{"compound": "NaCaSbCl6", "space_group": "No. 149", "method": "HSE06", "theoretical E_gap [eV]": 4.2}
{"compound": "intermetallic ZrCrAl6", "space_group": "No. 123", "method": "PBEsol", "theoretical E_gap [eV]": 0.0}
{"compound": "ScLiHfSe4", "space_group": "Imma", "method": "r2SCAN", "theoretical E_gap [eV]": 1.2}
{"compound": "SrCaSnGeSe4", "space_group": "No. 2", "method": "HSE06", "remark": "doubtful: the cells may differ in a second way, such as a distortion that only some of them made, so their differences needn't come from the stated change", "theoretical E_gap [eV]": 1.4}